Calculated properties

At the r2SCAN level, a (001)-oriented tetragonal Mo$_4$N$_2$H surface in I$\bar{4}$m2 shows a γ$_{surf}$ of 1.59 J/m². According to r2SCAN, Ho2Ni3Si5 in Ibam has a compression modulus of 147 GPa. At the phonons alone in r2SCAN, at 300 K level, hexagonal Ti$_4$PdB$_6$ in P$\bar{6}$m2 shows a r2SCAN electron mean free path at 300 K of 4.0 nm. At the r2SCAN+rVV10 level, tetragonal Zr$_2$O$_3$S in P4/nmm shows a net magnetic moment μ of 0.00 μB per atom. At the r2SCAN, for the best-conducting or the mean polarisation level, SrGa5Si in P4/mmm shows a lowest plasmon energy for the most conductive or the average polarisation of 12.91 eV. At the HSE06+D3 level, monoclinic AgAlP$_2$S$_6$ in P2/c shows a ΔE$_f$ of -0.53 eV/atom. At the r2SCAN+rVV10 level, the (10-1) surface of PdSiS3 in C2/m shows a γ$_{surf}$ of 0.18 J/m². At the r2SCAN+rVV10 level, a (10$\bar{1}$)-oriented monoclinic Na$_2$InAlSn$_4$ surface in P2$_1$ shows a γ$_{surf}$ of 0.62 J/m².